Simulation summary

K2NiF4-type Ca2SiO4 (I4/mmm), under biaxial strain of +3% in the (100) plane, other dimensions fixed by HSE06 -> calculated band gap 6.11 eV
As3 Ga2 In2 Sb1 (Amm2) by r2SCAN -> formation energy -0.33 eV per atom
K2LaYO4 (P2/m), +1.12% shear strain between [010] and [001] by SevenNet-0 (machine-learned potential) -> energy relative to the unstrained cell 0.184 meV/atom, shear stress 0.295 GPa
Re1 S1 Se1 (P-3m1) by r²SCAN+rVV10 -> density of states within about 0.2 eV of the Fermi level 0.612 states/eV per atom
Mg1 Pt4 Y1 (F-43m) by PET-OMat-S (machine-learned potential) (remark: without LO-TO splitting) -> highest zone-center phonon 242 cm⁻¹
Cu2 Mg1 Sc1 (P6_3/mmc) by r2SCAN -> density of states within about 0.2 eV of the Fermi level 0.693 states/eV per atom
Al1 Au2 (P-62m) by optB88-vdW -> formation energy -0.27 eV per atom; vs experiment: Al1 Au2 (γ): formation enthalpy -104.7 kJ/mol, or -0.3617 eV/atom
Al1 B3 N4 (P-43m), uniaxial strain ε = -1.5% along [111] by PBEsol -> lowest optical phonon at the zone centre (negative if imaginary) 452.2 cm⁻¹, mean lattice thermal conductivity at 300 K 153.7 W/(m K), lattice thermal conductivity across the c axis at 300 K 147.9 W/(m K), lattice thermal conductivity along the c axis at 300 K 165.5 W/(m K), mean lattice thermal conductivity at 300 K with a single isotope of each element 162.3 W/(m K)
Rh3 Ta1 (P6_3/mmc) by PBEsol -> lowest optical phonon at the zone centre (negative if imaginary) 107.4 cm⁻¹
ZrRhAuZn (I-4m2) by AM05 -> formation energy -0.57 eV per atom
As2 Sc1 Y1 (R-3m) by LDA -> formation energy -1.53 eV per atom
N1 Ti1 Zr2 (P6_3/mmc) by r2SCAN -> lattice constant a 3.203 Å, lattice constant c 15.13 Å, density 6.035 g/cm³, mean distance to the nearest neighbour 2.475 Å
Ca1 N4 Sr1 (C2) by HSE06 -> volume 14.2 Å³ per atom
Co1 Ge2 Zr1 (P4/nmm) by LDA -> formation energy -0.66 eV per atom
Cs2Na2ZrS3Se (P1) by PBEsol (remark: doubtful) -> hole mass (harmonic mean over directions) 4.596 m_e
Cu2 In1 O4 Sc1 (P2/m) by DD-r²SCANH -> calculated smallest direct gap 3.175 eV
Nb2 Ni1 O6 (C2/m) by PBEsol (remark: doubtful) -> electron effective mass 4.20 electron masses
Al1 B1 Cu2 Se4 (I-4), uniaxial strain ε = -1.5% along [001] by r2SCAN -> energy relative to the unstrained cell 0.945 meV/atom, uniaxial stress, positive in tension -1.032 GPa
La1 Li1 S1 Te1 (P3m1) by HISS -> elastic Debye temperature 214.2 K
Ga4C3 (R-3m), +0.8% biaxial strain in the (0001) plane by PET-OMat-S (machine-learned potential) -> energy relative to the unstrained cell 1.747 meV/atom, mean in-plane stress, positive in tension 2.695 GPa
Bi1 In2 P1 (P-4m2) by BLYP -> energy of mixing from InP and InBi in the F-43m structure 76.55 meV/atom
Al2 Ga1 N4 Sc1 (R3m), under biaxial strain of +2.25% in the (0001) plane, other dimensions fixed by r2SCAN -> energy relative to the unstrained cell 15.42 meV/atom, mean in-plane stress, positive in tension 9.225 GPa
As1 Cl1 Mg4 Se2 (I4/mmm) by WC -> electron effective mass 0.30 electron masses
Al1 N6 Sc1 Y4 (C2/m) by PBE0+SOC -> elastic Debye temperature 647.1 K